crystal	space group	method	remark	mixing enthalpy with respect to Cm GaAl5N5As and Cm InAl5N5As [meV/atom]
InGaAl10N10As2	P1	HSE	doubtful: it includes the strain energy of another functional's geometry	-0.254